First-principles data

With r²SCAN with a full core hole, we obtain for an O atom (of a hydroxyl; neighbours Zn at 2.05 Å (which has 5 O), In at 2.21 Å (5 O), In at 2.37 Å (6 O); H at 0.981 Å; 0.98 Å from the defect) at interstitial H (charge +1; as a hydroxyl; nearest metals In at 2.6 Å, In at 2.6 Å, Zn at 2.8 Å, In at 2.8 Å and Zn at 3.0 Å) in low-density amorphous InGaZnO4 (4.75 g/cm³) (1 eV line broadening, absolute energy scale set by the measured peak of ZnO) (remark: such values missed their lab check; a learned potential made the glass) a leading-edge position of the O K-edge XAS at σ_abs = 0.25 Mb of 533.20 eV, an E_centroid (O K-edge XAS, 528–548 eV) of 539.18 eV, a X-ray absorption peak energy Ep (O K edge, 1st of 3 peaks) of 536.4 eV, a position of the 2nd of 3 oxygen K-edge absorption peaks of 538.1 eV and an energy of the 3rd of 3 peaks in the O K-edge XAS spectrum of 546.2 eV.